FeMn3Ge4 (R3) by DFT (PBE) -> cell parameter a 6.713 Å, c lattice constant 8.184 Å, crystallographic density D_x 7.973 g/cm3, mean NN distance 2.408 Å, distance from manganese to the closest atom in its first coordination shell 2.419 Å, longest Mn bond length in the first coordination shell 2.925 Å
CdHgSSe (P3m1) by DFT (PBE) -> cell parameter a 4.314 Å, c lattice constant 7.033 Å, crystallographic density D_x 6.214 g/cm3, mean NN distance 2.604 Å
Sr2SeSO2 (Cc) by DFT (PBEsol) -> cell parameter a 15.08 Å, b-axis lattice constant 8.259 Å, c lattice constant 9.792 Å, crystallographic density D_x 4.213 g/cm3, mean NN distance 2.016 Å, lattice angle β of the conventional cell 124.6 deg
Fe3CrCo2O8 (R-3m), under biaxial strain of +1.5% in the (0001) plane by DFT (PBE) -> cell parameter a 5.937 Å, c lattice constant 14.52 Å, crystallographic density D_x 5.232 g/cm3, mean NN distance 1.946 Å, distance from iron to the closest atom in its first coordination shell 2.037 Å, longest Fe bond length in the first coordination shell 2.062 Å
ordered Hf0.5Zr0.5N (C2/m) by DFT (PBEsol) -> cell parameter a 12.11 Å, b-axis lattice constant 3.142 Å, c lattice constant 5.444 Å, crystallographic density D_x 10.68 g/cm3, mean NN distance 2.251 Å, lattice angle β of the conventional cell 116.7 deg
Au2CdSnTe4 (I-42m), at 1 GPa by DFT (PBEsol) -> cell parameter a 6.358 Å, c lattice constant 12.56 Å, crystallographic density D_x 7.423 g/cm3, mean NN distance 2.714 Å
hcp Al (P63/mmc), +1% biaxial strain in the (0001) plane by DFT (PBEsol) -> cell parameter a 2.856 Å, c lattice constant 4.685 Å, crystallographic density D_x 2.708 g/cm3, mean NN distance 2.856 Å, distance from aluminum to the closest atom in its first coordination shell 2.856 Å, longest Al bond length in the first coordination shell 2.865 Å; vs observed: unstrained Al (fcc, Fm-3m): density = 2.7 g/cm³
Si5C3Ge2 (Imm2), +1% biaxial strain in the (001) plane by r2SCAN meta-GGA -> cell parameter a 3.359 Å, b-axis lattice constant 17.18 Å, c lattice constant 4.870 Å, crystallographic density D_x 3.802 g/cm3, mean NN distance 2.017 Å, distance from germanium to the closest atom in its first coordination shell 2.292 Å